Computed values

When KCr(SeO4)2 (C2/m) is calculated with HSE06, the calculated VBM–CBM gap is 4.6 eV. We ran r2SCAN on Sc2NiB2 (Immm) and found that its volumetric mass density is 4.64 g/cm3, its signed distance to the hull of all other phases (positive above) is 238 meV/atom, its E_coh is 5.51 eV atom⁻¹ and its N(EF) is 0.43 per eV per atom. When L21 ScNi2In is calculated with r2SCAN, the shear modulus G is 59 GPa and the elastic modulus (E) is 155 GPa. We ran r2SCAN on Sc4CoGe (P4/mcc) and found that its formation enthalpy is -0.4 eV atom⁻¹. We ran r2SCAN on Dion–Jacobson rubidium calcium tantalate and found that its magnetization M is 0.0 μB/atom. We ran HSE06 on FeSiS3 (R3c) and found that its calculated direct gap Eg^dir is 2.78 eV. Experiment gives PbMoO4 (I41/a) a density of 6.92 g/cm³ (wulfenite, 298 K). We ran PBE on scheelite-type lead molybdate and found that its volumetric mass density is 6.52 g/cm3, its signed distance to the hull of all other phases (positive above) is -75 meV/atom and its E_coh is 5.46 eV atom⁻¹. We ran HSE06 on AgAl2Cl7 (C2) and found that its calculated VBM–CBM gap is 5.0 eV. When Cs2LiLuF6 (Fm-3m) is calculated with PBE, the volumetric mass density is 5.26 g/cm3, the signed distance to the hull of all other phases (positive above) is 19 meV/atom and the E_coh is 4.71 eV atom⁻¹. We ran derived from r²SCAN and from AFQMC on cohesion (with the RPA's size correction) on β-lithium nitride and found that its cohesive energy density (CED) by auxiliary-field QMC is 0.344 eV/Å³. We ran PBE on rhombohedral zinc indium sulfide and found that its formation enthalpy is -0.6 eV atom⁻¹. We ran RPBE on PbLuO2F (Pnma) (compare: mixture) and found that its volume calculated with the RPBE functional is 21.04 Å3/atom and its RPBE enthalpy of formation ΔHf at 0 K is -2.556 eV atom⁻¹. In experiments on Fe2O3 (phase not stated), the saturation moment per atom is 0.48 μB (saturation moment at 0 K, printed per Fe atom, ferromagnetic form). When ferric oxide (Pnma) is calculated with r²SCAN+U+rVV10, the magnetization M is 0.0 μB/atom. We ran r²SCAN+rVV10 on Hf7O8N4 (P-1) and found that its formation enthalpy is -3.1 eV atom⁻¹. When Cu2MnBr4 (I-42m) is calculated with r²SCAN+U+rVV10, the V/N is 25 Å3/atom. When GdOCl (P4/nmm) is calculated with PBE, the V/N is 18 Å3/atom.